First-principles data

We ran LAK on r2SCAN geometries on an O atom (bonded to 3 Ga; 2.84 Å from the defect) at interstitial H (charge +1; as a hydroxyl; nearest metals Ga at 2.4 Å, Ga at 2.4 Å, Ga at 2.8 Å, Ga at 3.0 Å and Ga at 3.3 Å) in amorphous form of Ga₂O₃ (remark: such values missed their lab check; a learned potential made the glass) and found that its ¹⁷O C_Q is 3.93 MHz.
When an O atom (bonded to 1 Ga and 3 Zn; 2.70 Å from the defect) at interstitial H (charge -1; as H on metal; nearest metals Zn at 1.6 Å, Zn at 2.0 Å, Zn at 2.7 Å, Zn at 2.9 Å and Zn at 3.0 Å) in amorphous gallium zinc oxide with an atomic Ga:Zn ratio of 1:2 is calculated with r²SCAN (remark: such values missed their lab check; a learned potential made the glass; usually not the lowest form at this charge; includes a lasting rearrangement of the glass), the ¹⁷O C_Q is -3.15 MHz and the EFG asymmetry parameter η is 0.87.